DFT results

Task: estimate the HSE06 ΔSCF on r2SCAN+rVV10 geometries result for a C atom (in C2H6O2Sb; bonded to 2 H, O and C) of the adsorbed product of the step O-Sb(OEt)2* + H2O → O-Sb(OH)(OEt)* + EtOH (earlier: Sb(OEt)3 binds at O-H and loses OEt as EtOH) on α-cristobalite SiO2(101) slab with single (Q3) silanols at a coverage of 4.9 nm⁻² (surface coverage 0.61 nm⁻²) (remark: its lab check passed, but had no case like this; the product may have lower forms; less sure, as electrons probably drifted into a level that the hole pulls down).
Answer: BE(C 1s) relative to E_vac of the surface prior to adsorption (single-line experimental calibration) 292.35 eV

Q: What does DFT (r2SCAN) give for an O atom (bonded to 1 In, 2 Ga and 1 Zn; 3.01 Å from the defect) at interstitial H (charge -1; as H on metal; nearest metals Ga at 1.5 Å, Ga at 2.7 Å, Ga at 2.8 Å, Ga at 3.2 Å and Zn at 3.3 Å) in amorphous InGaZnO4 of low density (5.53 g/cm³) (remark: such values missed their lab check; a learned potential made the glass; usually not the lowest form at this charge; includes a lasting rearrangement of the glass)?
A: The nuclear quadrupole coupling constant C_Q of ¹⁷O is 2.23 MHz and the asymmetry parameter of the nuclear quadrupole interaction is 0.79.

Q: What does optB88-vdW//rev-vdW-DF2 give for bond scission SiH3N(CH3)2* → SiH2N(CH3)2* + H* on Ru/Si-terminated CsCl-structure RuSi(110) bearing 4.1 coadsorbed N(CH3)2 per nm² (supercell area of 0.97 nm²) (remark: the same calculation in rev-vdW-DF2 missed its lab check on clean surfaces' barriers; the surface itself rearranges; the layer rearranges into a higher form than its reference, and a lower one may exist; an earlier saddle may be higher; the top lies below the separated reactants or products)?
A: The apparent activation barrier, referenced to the gas-phase reactant is -0.93 eV and the coverage-induced shift of the transition-state energy from its clean-surface value, both relative to the gas phase is 0.90 eV.

Task: estimate the hybrid DFT (HSE06) result for the titanium-scandium pair (Ti_Hf–Sc_Hf) in o-hafnia (Pca21) (charge 0, spin 1/2, about C1 symmetry, nucleus: O with 3 Hf at 2.02 to 2.20 Å, 2.59 Å from the atom with the most spin) (remark: a lower, rearranged state exists; the electron may be partly the host's own).
Answer: oxygen-17 hyperfine interaction tensor eigenvalue closest to zero -0.64 MHz, ¹⁷O principal hyperfine coupling constant (middle by magnitude) -0.84 MHz, largest-magnitude principal value of the ¹⁷O hyperfine tensor -35.8 MHz and core-polarization contribution to the ¹⁷O isotropic hyperfine coupling constant 9.72 MHz

Q: What does DFT (PBEsol) give for cubic sodium chloride (Fm-3m) ((110)[1-10] shear loading, all other σij = 0)?
A: The shear stress based on instantaneous area at a shear strain γ of 1.4% is 0.30 GPa, the shear stress based on instantaneous area at a shear strain γ of 3.5% is 0.74 GPa, the shear stress based on instantaneous area at a shear strain γ of 7% is 1.41 GPa, the shear stress based on instantaneous area at a shear strain γ of 10.5% is 1.96 GPa and the shear stress based on instantaneous area at a shear strain γ of 14% is 2.34 GPa.

Q: What does dielectric-dependent r2SCAN hybrid on r2SCAN geometries give for V_In at the P core of the perfect 60° dislocation in cubic indium phosphide (F-43m) (Burgers vector 1/2⟨110⟩, line along ⟨110⟩, glide plane (111), core structure: glide set, with a 5/7 ring and a single period, one defect per 16.7 Å of line) (remark: the same calculation in r2SCAN missed its lab check in Si; the core shifts or is rebuilt, so it depends on the defects' spacing; includes the potential of a charged line, which depends on the cell; a neighbour fills the vacancy at the core or in the bulk)?
A: The segregation energy to the dislocation for charge state +1, sign chosen so that positive means attraction is 2.02 eV.

Q: What does r2SCAN on r2SCAN+rVV10 geometries give for an I atom (bonded to Ti) of intact adsorbed TiI4 on bare, unpassivated (0001) surface of the α polymorph of Al2O3 (surface coverage 0.73 nm⁻²) (remark: partly dissociated, with a bond stretched by over 18%; at best metastable, as a reacted form is lower)?
A: The net Bader charge of the iodine atom in the ground state is -0.41 e.

Task: estimate the rev-vdW-DF2 result for N2H4* → NH2NH* + H* on Mo(110) precovered with 1.7 C6H6/nm² (supercell area of 1.75 nm²) (remark: this method missed its lab check on clean surfaces' barriers; the clean surface's cell may differ in width).
Answer: coverage-induced shift of the transition-state energy from its clean-surface value, both relative to the gas phase 0.26 eV

Task: estimate the HISS result for Ag on Zn's site next to a vacancy of O in wurtzite ZnO (P63mc) (net spin 0 μB at charge +1 and 1 μB at charge 0) (remark: one charge is never the lowest (negative U); from an extrapolated curve; such values missed their lab check).
Answer: relaxation energy in charge state 0, from the equilibrium geometry of charge state +1 1.28 eV and Huang–Rhys factor S for relaxation in charge state 0 from the geometry of charge state +1 66

Q: What does DFT (LDA) give for rock salt ZnS with Mg on 8.33% of the cation sites (stress-free, one quasi-random Zn44Mg4S48 cell) (remark: the same calculation in r2SCAN+rVV10 missed its lab check)?
A: The E − Ewz is 476.9 meV per formula unit.

Q: What does hybrid DFT (HSE06) give for interstitial O near the SiO2/Si0.5Ge0.5(001) interface, with the Si0.5Ge0.5 strained to Si (0.4 Å into the Si0.5Ge0.5 from interface 1, bonded to 1 Ge + 1 Si at charge 0) (remark: one site in one model; shallow levels aren't counted; includes a wider rearrangement of the stack)?
A: The stable charge from the valence band maximum to the conduction band minimum of Si0.5Ge0.5 is 0.00 e.

Q: What does rev-vdW-DF2 give for CCCH2CC(O)O* dissociation into CCH2CC(O)O* and C* on Ir(100) (remark: not checked against measurements)?
A: The ΔE_rxn (species adsorbed separately) is -0.57 eV.

Task: estimate the DFT (PBEsol) result for Pca2₁ HfO2 with 12.5% Sc on cation sites, compensated by vacancies on 3.12% of O sites (in-plane lattice fixed to the polar phase's (111) plane at +2% biaxial strain, most stable orientation of this phase, one Hf28Sc4O62 special quasirandom structure) (remark: not checked against measurements).
Answer: theoretical bandgap (counting any defect levels) 3.65 eV

Q: What does ωB97X-D3(BJ) give for gaseous Nb(OH)4F?
A: The electric dipole moment is 0.13 D.

Q: What does r2SCAN+rVV10 give for a wurtzite-phase AlN(0001) layer between two platinum (111) contacts held at the same potential (8 cation planes thick, fcc Pt strained to fit the film, abrupt single-domain model, with 1/3 N added for each outermost cation at its top interface, polarized away from the top interface) (remark: not checked against measurements; an electrode reconstructed)?
A: The out-of-plane internal field E_int in the film (positive if parallel to the polarization) is 5.3 MV/cm.

Q: What does r2SCAN-D4//ωB97X-D3(BJ) give for the vapor-phase conversion of NiCl2 and SiH2Cl2 into NiHCl and SiHCl3 by exchange of ligands (remark: not checked against measurements)?
A: The TS enthalpy at 298 K vs. separated reactants (triplet path, step 2 of 2) is 30.4 kJ/mol.